Calculated properties

crystal	space group	system	theory	remark	result
CoAl	Pm-3m	slip by [001] on (110), under 3% compressive strain along the plane's normal, counting the work against that constant stress	DFT-r2SCAN	not checked against measurements	unstable stacking energy, atoms relaxed only perpendicular to the fault plane 2657 mJ/m²; position of the unstable stacking fault as a fraction of the slip vector (normal relaxation only) 0.5; τ_max (relaxed only along the normal) 29.54 GPa
CH3NHCH2 on the (0001) surface of ruthenium	-	-	optB88-vdW//rev-vdW-DF2	the same calculation in rev-vdW-DF2 missed its lab check	energy of formation from CH4(g), NH3(g) and H2(g) 0.82 eV
α-cristobalite SiO2(101) surface with 4.9 single silanol groups per nm²	-	C atom (in C6H17HfN2O2; bonded to 3 H and C; one of 2 alike) of the adsorbed product of the step O-Hf(NEtMe)3* + H2O2 → O-Hf(NEtMe)2(OOH)* + HNEtMe (earlier: Hf(NEtMe)4 binds at O-H and loses NEtMe as HNEtMe), coverage = 0.61/nm2	r2SCAN ΔSCF on r2SCAN+rVV10 geometries	its lab check passed, but had no case like this; the product may have lower forms	C 1s binding energy (referenced to the vacuum level of the adsorbate-free surface, calibrated to one measured line) 289.74 eV
gaseous SiH2(nBu)	-	name: butyldihydridosilicon	ωB97X-D3(BJ)	-	zero-point energy 3.770 eV
monoclinic HfZrO4	Pc	Si on the Hf site, polar orthorhombic, layer-by-layer Hf/Zr ordering on (001), defect charge +1, total spin 1/2, defect point group ≈ C1	DFT-HSE06	-	total spin population on the Hf atoms -0.02 electrons; total spin population on the O atoms 1.03 electrons; total spin population on the Si atoms 0.00 electrons; total spin population on the Zr atoms -0.01 electrons
amorphous InGaZnO4	-	Ga atom (neighbours O at 1.86, 1.88, 1.95, 2.01 and 2.02 Å; nearest metal Zn at 2.79 Å; 2.38 Å from the defect) at an O vacancy (charge +2; the missing O was bonded to 1 In, 2 Ga and 1 Zn; nearest metals In at 2.3 Å, Zn at 2.3 Å, Ga at 2.4 Å, Ga at 2.7 Å and Ga at 2.9 Å)	r2SCAN ΔSCF	not checked against measurements; a learned potential made the glass; includes a lasting rearrangement of the glass; without the cell's charged background, about 0.2 eV higher per unit of positive charge	Ga 2p XPS binding energy shift vs. the mean over Ga atoms in the defect-free film -0.11 eV
reversible dissociation of C7H6O2(aq) to C7H5O2⁻(aq) and H⁺(aq)	-	ligand, in any protonation state: benzoate	ωB97M-V/C-PCM//B3LYP-D4 with no outer waters and a literature proton hydration energy	the same calculation in ωB97M-V/SMD missed its lab check	acid dissociation constant (pKa) at 25 °C 8.0
the reaction Mo(HCl)NCl* → MoNCl* + HCl* on Mo/N-terminated β-Mo2N(001)	-	-	rev-vdW-DF2	this method missed its lab check	activation energy from the adsorbed reactant 0.37 eV
W at the Σ3 (112)[1-10] symmetric tilt grain boundary in bcc Mo	-	one solute atom per 0.73 nm²	DFT-PBEsol	the same calculation in r2SCAN missed its lab check	solute binding energy at the most stable site relative to a substitutional site in bulk Mo, negative if bound 0.01 eV
a-HfO2 slab with 6.7 surface OH per nm²	-	reaction MoCl5 → MoCl4* + Cl* at a full inhibitor layer of butylphosphonic acid (bound by BuPO3H2 + OH* → PC4H10O3* + H2O; 3.3 per nm²), 1.19 nm² surface unit cell, gas-phase pressure of 10 Pa	transition-state theory on rev-vdW-DF2//r2SCAN+rVV10	not checked against measurements; an unconfirmed saddle; one patch of a glass that a learned potential made; the product can fall back, so it assumes a further step that takes 1 s; with estimated vibrations	log10 of the site-normalised net rate (s⁻¹) at 250 °C, parallel reactions not considered -14.9; log10 of the site-normalised net rate (s⁻¹) at 400 °C, parallel reactions not considered -14.6; log10 of the site-normalised net rate (s⁻¹) at 550 °C, parallel reactions not considered -14.5
bare TiN(100) surface	-	N atom (in C2H6N; bonded to 2 C, and to Ti of the surface) of the adsorbed product of the step Hf(NMe2)4 → Hf(NMe2)3* + NMe2*, coverage = 0.86/nm2	r2SCAN ΔSCF on r2SCAN+rVV10 geometries	not checked against measurements; the program warned about the relaxation's electronic state; the product may have lower forms	initial-state shift ΔE_init(N 1s) relative to N bonded to 2 C and Hf in a free Hf(NMe2)4 molecule, corrected by adding the work function of the slab without adsorbate -0.16 eV
(0001)-oriented α-Al2O3 with a hydroxylated surface, 15.3 bridge-bonded OH per nm²	-	reaction O-H* + W(NtBu)2(NMe2)2 → O-W(NtBu)2(NMe2)* + HNMe2 (first ligand exchange), periodic surface cell, 1.37 nm²	r2SCAN+rVV10	not checked against measurements; includes a rearrangement after desorption; other bonds change too	desorption energy of the gaseous product -0.74 eV
gas-phase dissociative electron attachment e⁻ + GaMe(OAc) → GaMe + OAc⁻	-	-	PBE0-D3(BJ)//ωB97X-D3(BJ)	not checked against measurements	thermochemical threshold at 0 K -0.01 eV
gaseous Ru(OMe)3⁺	-	triplet, cation of: trimethoxoruthenium	r2SCAN-D4//ωB97X-D3(BJ)	the singlet is spin-contaminated, so the true gap may differ much	electronic energy of the singlet state with respect to the triplet state 0.21 eV
perovskite SrTiO3 with 1 Bi for Sr and 1 Li for Sr in 4 formula units	-	lowest arrangement found, stress-free, space group Pm, pseudocubic axes a ≤ b ≤ c, single domain at 0 K and fixed strain	DFT-PBEsol	the same calculation in r2SCAN+rVV10 missed its lab check; the cell is polar, so this may be a frozen ferroelectric's response; omits the quantum motion that keeps real SrTiO3 non-polar	ΔD/(ε0 ΔE) along b between E = ±1 MV/cm 93.0; induced dipole moment per unit volume along b in a 1 MV/cm field 8.15 μC/cm2; energy storage density at 1 MV/cm along b 4.07 J/cm³
tetragonal WSi2	I4/mmm	B interstitial, lowest-energy site, B coordinated by 4 Si and 4 W, referenced to α-rhombohedral B	PBEsol on rescaled r2SCAN geometries	not checked against measurements	energy of solution ΔE_sol (ZPE not included) 2.76 eV
cubic TaC	Fm-3m	Si diffusing interstitially	optB86b-vdW on r2SCAN geometries	not checked against measurements	Em (3D) 2.91 eV; formation energy of the highest transition state for Si migration, referenced to bulk Si 10.26 eV
Si	-	substitutional C atom adjacent to a Si vacancy, M_tot = 1 μ_B at q = -1, M_tot = 0 μ_B at q = -2	DFT-r2SCAN	the spin is unsure; one charge would lose its carrier to a band; this method missed its lab check	(-1/-2) CTL above the VBM 0.79 eV; (-1/-2) CTL below the CBM -0.01 eV
CH3C(C)NH on the (111) surface of rhodium	-	-	r2SCAN+rVV10//rev-vdW-DF2	the same calculation in rev-vdW-DF2 missed its lab check; the slab's lower magnetic state isn't used	energy of formation from CH4(g), NH3(g) and H2(g) 2.99 eV
Al(CH3)F surface species on an Al3Ti(110) slab with aluminum termination	-	-	rev-vdW-DF2	-	Bader charge on the adsorbate (net) -0.53 e; adsorption-induced work function change at a coverage of one adsorbate per 1.4 nm² 0.04 eV; highest harmonic vibrational frequency of the adsorbate 3007 cm⁻¹
F_O defect in a-In-Ga-Zn-O with a cation ratio of In:Ga:Zn = 5:1:3	-	EF = EC, μ = ½E(F2) and ½E(O2), site with original d(O–Ga) = 1.79 Å, d(O–Zn) = 1.88 Å, d(O–In) = 2.10 Å	HSE06 (relaxed in HSE06)	a learned potential made the glass; not checked against measurements; one site in one model; includes a lasting rearrangement of the glass	ΔEf (charge -1) 0.90 eV